Computed values

PET-MAD-S 1.6+D3(BJ) (machine-learned potential) run on GaAl7P4As4 [Cm] finished: B_0 = 76 GPa
r2SCAN run on trigonal MgPb2S3 [P-3m1, No. 164], point defect Se_{S} (next to 3 Mg and 3 Pb), 1 of 12 replaced finished: lattice parameter a = 4.035 Å, lattice constant c = 10.14 Å, average bond length at the dopant site (6 nearest neighbors) = 2.905 Å, relative change in mean atomic volume = 1.029 %
r2SCAN run on (101) tetragonal Ba4SnF10 surface [I4/m, No. 87], slab thickness = 10.3 Å finished: ionisation energy = 5.25 eV
HSE06 run on (100) orthorhombic InAlAsSb surface [Pmmn, No. 59], slab thickness = 12.5 Å (remark: doubtful: it includes the strain energy of another functional's geometry) finished: surface energy γ = 0.29 J m⁻²
LDA run on trigonal ZrTiSe2Te2 [P3m1, No. 156], neutral point defect V_{Zr}, 24-atom supercell, elemental reference states (remark: doubtful: it includes the strain energy of another functional's geometry) finished: energy of formation = 5.13 eV
PBEsol+DMFT run on trigonal YCo2P2 [P-3m1, No. 164], neutral point defect V_{Co}, supercell of 30 atoms finished: max. long-lived d moment (PM state) = 0.154 μ_B, max. d-shell μ_inst = 1.418 μ_B
PBEsol run on monoclinic ordered In0.2Ga0.8N [Cm, No. 8], point defect Al_{Ga} (site 3 of 4), 1 of 12 replaced finished: theoretical largest energy gap near the Fermi level = 1.120 eV, theoretical HOMO-LUMO gap = 1.120 eV; vs experiment: In0.2Ga0.8N (alloy, P63mc): band gap = 2.4 eV (film, 298 K, n-type, corrected for Fermi energy using interpolated electron mass, resonant Raman scattering)
MGGAC run on 1T-PtTe2 finished: mean density of states in a window of roughly ±0.4 eV centred on E_F = 0.336 states/eV per atom
r2SCAN+SOC run on (001) cubic Zr2C surface, slab thickness = 9.3 Å finished: E_vac − E_F = 3.50 eV
PBEsol run on Mg2Sc2Au3Zn [P-4m2], Pb substituting for Mg, 1 in 8 finished: mean density of states in a window of roughly ±0.4 eV centred on E_F = 0.464 states/eV per atom
HSE06 run on monoclinic HfO2 [P21/c, No. 14] finished: theoretical largest energy gap near the Fermi level = 5.720 eV, theoretical HOMO-LUMO gap = 5.720 eV; vs experiment: band gap = 5.8 eV (monoclinic)
r2SCAN+rVV10 run on Cu2ZnO3 [Pmmn], (100) surface, 5.9 Å film finished: theoretical energy gap = 0.00 eV
r2SCAN run on Rb2CdO2 [Pbcn] finished: V/N = 21.3 Å³/atom
r2SCAN run on monoclinic TaNb5V2C4 [Pm, No. 6] finished: lattice parameter a = 5.281 Å, unit cell dimension b = 3.096 Å, lattice constant c = 9.763 Å
r2SCAN run on trigonal PdCuSn2 [P-3m1, No. 164], neutral point defect Cu_{Pd}, 36-atom supercell, elemental reference states finished: energy of formation = 1.07 eV
r2SCAN run on (010) orthorhombic SrAg2InGa surface [Imm2, No. 44], slab thickness = 4.5 Å finished: mean density of states in a window of roughly ±0.2 eV centred on E_F = 0.535 states/eV per atom
r2SCAN-L run on monoclinic ZrSeTe [P21/m, No. 11], sheet, thickness of 2 layers finished: electron affinity = 5.00 eV
PET-OMat-S+D3(BJ) (machine-learned potential) run on hexagonal ordered GaTe0.5S0.5 [P63mc, No. 186] finished: V/N = 25.6 Å³/atom
HISS run on SrMg2Ir2, (100) film, ~11 Å thick, indexed on the ordered crystal's axes, outermost Ir replaced by Rh finished: theoretical energy gap = 0.00 eV
PBEsol run on tetragonal Sr3SiO5 [P4/ncc, No. 130], point defect In_{Si}, 1 of 4 replaced finished: theoretical largest energy gap near the Fermi level = 3.493 eV, theoretical HOMO-LUMO gap = 0.000 eV
r2SCAN+SOC run on (0001) trigonal Pt2Ga2Al surface [P-3m1, No. 164], slab thickness = 10.3 Å finished: mean density of states in a window of roughly ±0.2 eV centred on E_F = 0.186 states/eV per atom
HSE06 run on monoclinic LaZr2NbO8 [C2, No. 5], neutral point defect V_{Zr} (4-fold site), supercell of 24 atoms finished: theoretical largest energy gap near the Fermi level = 0.904 eV, theoretical HOMO-LUMO gap = 0.532 eV, total spin magnetic moment of the cell = 4 μ_B, largest on-site spin moment = 0.541 μ_B
mBEEF run on majindeite (Mg2Mo3O8) (remark: doubtful: a label or description may not fit the structure that was computed) finished: E_f = -2.39 eV/atom
optB88-vdW run on (100) monoclinic ZrTe2 surface [C2/m, No. 12], slab thickness = 9.5 Å (remark: doubtful: it includes the strain energy of another functional's geometry) finished: surface energy γ = 0.54 J m⁻²